DFT results

With PBEsol+D3, we obtain for rhombohedral CsO3Br (11-20) (R3m) (d_slab = 9.7 Å) an electron affinity of 1.62 eV.
With hybrid DFT (HSE06), we obtain for a Pb-for-Ta substitution in tetragonal TiTaV2Ge2 (P4mm) (1/4 substitution) a density of states within about 0.4 eV of the Fermi level of 0.396 states/eV per atom.
Calculations on trigonal BeZn2Se2Te (11-20) (P3m1) (d_slab = 9.9 Å) with CHGNet 0.3.0 (machine-learned potential) yield a surface energy of 0.26 J/m2.
Calculations on a Sn-for-Al substitution in tetragonal Al4PAs2Sb (I-42m) (1/16 substitution) with hybrid DFT (HSE06) yield a calculated widest gap near the Fermi level of 1.368 eV and a calculated gap between filled and empty levels of 0.000 eV.
Calculations on monoclinic Fe3Ni8 (110) (C2/m) (d_slab = 9.5 Å) with hybrid DFT (HSE06) (remark: doubtful: the cells may be in different spin or electronic states, so their differences needn't come from the stated change) yield a work function of 4.05 eV.
With DFT-PBEsol, we obtain for Ni substituting for Au in Sc5Co2Au (Fmmm) (1 in 4) a density of states within about 0.4 eV of the Fermi level of 1.019 states/eV per atom.
With SOGGA, we obtain for a Ge-for-As substitution (site 4 of 6) in trigonal InAl4BAs6 (P3m1) (1/24 substitution) (remark: doubtful: it includes the strain energy of another functional's geometry) a substitution energy of 1.22 eV.
Calculations on monoclinic HgGa2Se2 (010) (C2/m) (d_slab = 5.6 Å) with TM yield an ionization potential of 5.11 eV.
With HISS, we obtain for a Ge-for-Si substitution in hexagonal Mn2Ni3Si (P6_3/mmc) (1/6 substitution) a density of states within about 0.4 eV of the Fermi level of 0.285 states/eV per atom, a spin polarisation near the Fermi level of 6.97 %, a net spin moment of the cell of 55.98 μB and a largest spin moment on one atom of 4.251 μB.
With r²SCAN+rVV10, we obtain for orthorhombic Fe14CoSi (Cmmm) a density of states within about 0.4 eV of the Fermi level of 0.548 states/eV per atom, a spin polarisation near the Fermi level of -37.35 % and a largest spin moment on one atom of 2.767 μB.
Calculations on a neutral Pt vacancy defect (next to 8 Mg and 4 Pt) in monoclinic Mg6Pt5Au (P2/m) (24-site supercell) with DFT-PBEsol yield a density of states within about 0.4 eV of the Fermi level of 0.276 states/eV per atom.
Calculations on Sb substituting for Mg in MgZnSe2 (I-42d) (1 in 8) with MACE-MPA-0 (machine-learned potential) yield a substitution energy of 3.43 eV.
With DFT (LDA), we obtain for neutral interstitial Hf in trigonal Hf2NbS3Te3 (P3m1) (36-site supercell) a density of states within about 0.4 eV of the Fermi level of 0.347 states/eV per atom.
Calculations on monoclinic Cs2Al2P2S (010) (C2/m) (d_slab = 7.9 Å) with DFT (LDA) (remark: doubtful: it includes the strain energy of another functional's geometry) yield a surface energy of 0.54 J/m2.
With GFN1-xTB (tight binding), we obtain for a W-for-Mo substitution in Chevrel-phase Mo6BiSe8 (1/12 substitution) a density of states within about 0.4 eV of the Fermi level of 0.828 states/eV per atom.
Calculations on Au3CuIn (P21/c) with DFT-PBEsol yield a shortest distance between two atoms of 2.615 Å.